B12 Th1 (Fm-3m) by r2SCAN+SOC -> density of states N(E) averaged over approximately EF ± 0.4 eV 0.122 states/eV per atom
Si5GeSn4 (R3m), P substituting for Si (site 4 of 5), 20% P by DFT-PBE (remark: doubtful) -> density of states N(E) averaged over approximately EF ± 0.4 eV 0.215 states/eV per atom
Al4 Co1 Ni3 (Im-3m), point defect B_i^{×}, 32-atom cell by DFT-r2SCAN (remark: doubtful: a missing or small moment may come from starting with too little spin, or none) -> density of states N(E) averaged over approximately EF ± 0.4 eV 0.475 states/eV per atom
PdSe2 (Pa-3), I substituting for Se, 1 in 16 by SCAN -> density of states N(E) averaged over approximately EF ± 0.4 eV 0.547 states/eV per atom
Ca3 Ga8 (Immm) by DFT-PBEsol -> density of states N(E) averaged over approximately EF ± 0.4 eV 0.351 states/eV per atom
ZrTi2N3 (I4/mmm), neutral Zr vacancy, 30-atom cell by r2SCAN+D3(BJ) -> density of states N(E) averaged over approximately EF ± 0.4 eV 0.326 states/eV per atom
Co1 Nb4 P1 (P4/mcc), point defect V_P^{×}, 24-atom cell by DFT-PBEsol -> density of states N(E) averaged over approximately EF ± 0.4 eV 1.001 states/eV per atom
N2 Nb1 Ta1 (P-6m2), vanadium dopant on a tantalum site, 1 in 9 by r2SCAN+SOC -> density of states N(E) averaged over approximately EF ± 0.4 eV 0.174 states/eV per atom